DFT results

When the reaction Ru(dmpd)2 → C14H21Ru* + H* (by C-H scission; Ru(dmpd)2 = bis(2,4-dimethylpentadienyl)ruthenium) at a full inhibitor layer of bis(dimethylamino)dimethylsilane (bound by SiMe2(NMe2)2 → SiC6H17N2* + ½ H2; 1.9 per nm²) on clean (0001) surface of ruthenium (1.57 nm² cell) is calculated with rev-vdW-DF2//r2SCAN+rVV10 (remark: not checked against measurements; the inhibitors move aside, over an unknown barrier), the transition-state level, with the zero of energy at the separated reactants is 1.61 eV, the activation energy E_a referenced to the adsorbed state is 2.26 eV and the inhibitor-induced shift in transition-state energy (inhibited minus uninhibited surface, each at its best site) is 4.56 eV.
When SiH3I on the mixed nickel/silicon-terminated NiSi (111) surface is calculated with r2SCAN+rVV10//rev-vdW-DF2 (remark: the same calculation in rev-vdW-DF2 missed its lab check), the adsorption energy (negative values indicate binding) is -0.59 eV and the reaction energy to form it from the gases SiH4, HI and H2 is -1.28 eV.
When an O atom (neighbours Zn at 1.90 Å (which has 4 O), Zn at 1.92 Å (4 O), Zn at 1.92 Å (3 O), Zn at 2.08 Å (3 O); 2.48 Å from the defect) with the most spin in its sphere at an O vacancy holding two H (charge +1; as two H on metals; the missing O was bonded to 4 Zn; nearest metals Zn at 1.8 Å, Zn at 2.1 Å, Zn at 2.5 Å, Zn at 2.8 Å and Ga at 3.4 Å) in amorphous indium gallium zinc oxide with an atomic ratio of In:Ga:Zn = 1:3:6 is calculated with DFT (r2SCAN) (remark: a learned potential made the glass; the structure isn't a minimum in HSE06; this form is never the stable one in HSE06), the Fermi contact coupling A_iso of ¹⁷O is -23.0 MHz, the ¹⁷O HFC tensor principal value of least magnitude is 12.0 MHz, the intermediate-magnitude ¹⁷O A-tensor principal component is 13.0 MHz and the largest-magnitude principal value of the ¹⁷O hyperfine tensor is -94.0 MHz.
When an O atom (bonded to 1 In, 1 Ga and 1 Zn; 2.91 Å from the defect) at an O vacancy holding two H (charge +2; as one H on metal and a hydroxyl; the missing O was bonded to 1 In and 3 Zn; nearest metals Zn at 1.9 Å, Zn at 2.0 Å, Zn at 2.4 Å, In at 2.6 Å and Ga at 3.1 Å) in amorphous indium gallium zinc oxide with an atomic ratio of In:Ga:Zn = 1:1:4 is calculated with DFT (r2SCAN) (remark: such values missed their lab check; a learned potential made the glass), the ¹⁷O quadrupole coupling constant (C_Q) is 5.39 MHz and the quadrupolar asymmetry parameter η_Q is 0.37.
We ran DFT (PBEsol) on Pd_5 on tetragonal W2N (β-Mo2N type), clean (001) surface (lowest form found, unreacted with the surface) (remark: the same calculation in r2SCAN+rVV10 missed its lab check; rests on an intact structure that is metastable against reacting with the surface; the surface is metastable, as it has a lower form) and found that its binding energy relative to separate adsorbed clusters of 3 and 2 atoms (positive if bound) is 2.08 eV.
We ran HISS on a Si dangling bond (backed by two O and one Si) with P in place of the Si near the interface of SiO2 on Si(110) (1.4 Å into the amorphous SiO2 from interface 1) (remark: one site in one model; shallow levels aren't counted) and found that its single stable charge state over the full range of E_F in the Si gap is 0.00 e.
When an ordered monolayer of the thiol C18H38S (R-SH → RS* + ½ H2, R = octadecyl) on bare Rh(111) is calculated with BEEF-vdW on rev-vdW-DF2 geometries (remark: not checked against measurements; a small difference, which magnifies errors), the incremental reaction energy per added molecule (4.02 → 4.60 nm⁻², negative if exothermic) is -2.8 eV and the incremental reaction energy per added molecule (4.60 → 5.36 nm⁻², negative if exothermic) is -3.1 eV.
When the (2 -1 1) facet of AlRu in Pm-3m (unreconstructed, vicinal to Al-ended (100), third lowest-energy edge termination in PBEsol at midway chemical potentials, whose least coordinated atom is Ru with 8 neighbours, with 1 fewer Al atom per period than the crystal and its terraces would have) is calculated with DFT (PBEsol) (remark: not checked against measurements), the γ_surf (chemical potentials midway between the pure elements' limits) is 2.9 J m⁻².
When substitutional F at the O site in low-density amorphous InGaZnO4 (ρ = 5.53 g/cm³) (at an O site originally bonded to Zn at 2.07 Å, In at 2.09 Å, In at 2.15 Å, Zn at 2.17 Å, Fermi level at the conduction band minimum, against ½F2 and ½O2) is calculated with DFT (r2SCAN) (remark: a learned potential made the glass; not checked against measurements; one site in one model; in a larger cell the conduction band may take its electrons; includes a lasting rearrangement of the glass), the defect formation energy, q = -1 is 0.37 eV.
When TlAu5K3 in Imma (r2SCAN structure, axes a < c < b) is calculated with hybrid DFT (HSE06), the ballistic-limit conductance per cross-sectional area, current crossing the (001) plane is 0.177 ×10¹⁵ S/m², the ballistic-limit conductance per cross-sectional area, current crossing the (100) plane is 0.214 ×10¹⁵ S/m², the ballistic-limit conductance per cross-sectional area, current crossing the (010) plane is 0.152 ×10¹⁵ S/m², the ballistic-limit conductance per cross-sectional area, current crossing the (110) plane is 0.212 ×10¹⁵ S/m², the ballistic-limit conductance per cross-sectional area, current crossing the (101) plane is 0.203 ×10¹⁵ S/m² and the ballistic-limit conductance per cross-sectional area, current crossing the (011) plane is 0.171 ×10¹⁵ S/m².
We ran harmonic transition-state theory on optB88-vdW//rev-vdW-DF2 on cleavage of chlorine from surface-bound AlH(CH3)2Cl, with AlH(CH3)2 and Cl both staying adsorbed, on Al3Ta(110) terminated by aluminum (remark: the same calculation in rev-vdW-DF2 missed its lab check on barriers) and found that its base-10 logarithm of the forward reaction rate constant in s⁻¹ at 200 °C is 6.1, its base-10 logarithm of the forward reaction rate constant in s⁻¹ at 300 °C is 7.2, its base-10 logarithm of the forward reaction rate constant in s⁻¹ at 400 °C is 7.9 and its 300 °C reverse rate constant per site at unit coverages, log10(k/s⁻¹) is 7.9.
We ran PBEsol (partly with r2SCAN force constants) + T-matrix and Boltzmann transport on the H_O defect in α-BeO (charge -1, H relaxed off the site, like an interstitial beside a vacancy, no free-carrier scattering, 1e20 defects/cm³) (remark: the same calculation in r2SCAN missed its lab check on dopants that give free carriers; the defect's scattering is probably a little low) and found that its mean inverse phonon lifetime at 3 THz from defect-induced force-constant changes alone is 1.9 ns⁻¹, its mean inverse phonon lifetime at 4 THz from defect-induced force-constant changes alone is 7.6 ns⁻¹, its mean inverse phonon lifetime at 6 THz from defect-induced force-constant changes alone is 84 ns⁻¹, its mean inverse phonon lifetime at 8 THz from defect-induced force-constant changes alone is 180 ns⁻¹, its mean inverse phonon lifetime at 12 THz from defect-induced force-constant changes alone is 150 ns⁻¹ and its mean inverse phonon lifetime at 16 THz from defect-induced force-constant changes alone is 140 ns⁻¹.
We ran HSE06-D3//r2SCAN+rVV10 on HBr adsorbed on fluorinated rutile TiO2(110), with 5.2 terminal F and 5.2 bridging F per nm² (coverage 0.87 per nm², intact) (remark: not checked against measurements; depends on the slab's thickness; the surface is metastable, as it has a lower form) and found that its E_ads (negative for stable adsorption) is -0.28 eV.
We ran r2SCAN+rVV10 on the band of the rock of SiH2 bonded to two Ge (one mode per cell) at the reacting site after the step SiH2(g) → SiH2* (at the two atoms of one dimer (bare Ge and bare Ge)) on bare silicon (001) surface with a 2×1 reconstruction (2.4 nm² cell) (remark: the product may have lower forms) and found that its harmonic vibrational wavenumber ν̃ is 404 cm-1 and its ν̃_harm with H replaced by ²H is 317 cm-1.
When the reaction C2F3O2* + H2O → CF3COOH + OH* at a full inhibitor layer of CF3COOH (bound by CF3COOH + NH2* → C2O2F3* + NH3; 3.4 per nm²) on amorphous Si3N4 with surface densities of 4.3 NH2 and 4.3 NH per nm² (1.16 nm² cell, gas at 10 Pa) is calculated with transition-state theory on r2SCAN+rVV10 (remark: this method missed its lab check on layers' densities and losses; a higher saddle may lie on the way; its edge-sharing tetrahedra may be unusually reactive; one patch of a glass that a learned potential made; the loss may only thin the layer; the slab has a lower form), the log10 of the net turnover frequency in s⁻¹ at 150 °C, neglecting competing reactions is -0.8, the log10 of the net turnover frequency in s⁻¹ at 250 °C, neglecting competing reactions is -0.6, the log10 of the net turnover frequency in s⁻¹ at 350 °C, neglecting competing reactions is -0.5 and the log10 of the net turnover frequency in s⁻¹ at 450 °C, neglecting competing reactions is -0.4.
We ran rev-vdW-DF2 on the reaction TaCp(CO)* → Ta(CO)* + (Cp)* on N-terminated ε-TaN(10-11) (remark: this method missed its lab check; no saddle, and the path may rise further) and found that its E_a along the proposed path (from the adsorbed reactant) is 1.53 eV.